Calculated properties

[r²SCAN + SOC] Ga2Te3 (I41md), holes (remark: The undoped crystal's own electrons and holes change the coefficient by 10 μV/K or more up to 10¹⁸ per cm³ at 900 K, and the second set's often at heavier doping and lower temperature too. Those values hang on the gap, and on giving electrons and holes the same relaxation time. r2SCAN usually makes a gap too narrow. HSE06 gives these bands a gap of 1.41 eV): peak thermoelectric power factor per relaxation time at 300 K for a thermopower magnitude of 100 μV/K or more = 2.7 ×10¹⁰ W/(m K² s), peak thermoelectric power factor per relaxation time at 600 K for a thermopower magnitude of 100 μV/K or more = 14 ×10¹⁰ W/(m K² s)
[r²SCAN + SOC] AgTaTeO6 (P-31c), electron transport (remark: The undoped crystal's own electrons and holes change the coefficient by 10 μV/K or more up to 10¹⁸ per cm³ at 900 K, and the second set's often at heavier doping and lower temperature too. Those values hang on the gap, and on giving electrons and holes the same relaxation time. r2SCAN usually makes a gap too narrow. HSE06 gives these bands a gap of 2.26 eV): peak thermoelectric power factor per relaxation time at 300 K = 10 ×10¹⁰ W/(m K² s), peak thermoelectric power factor per relaxation time at 600 K = 20 ×10¹⁰ W/(m K² s), peak thermoelectric power factor per relaxation time at 900 K = 29 ×10¹⁰ W/(m K² s)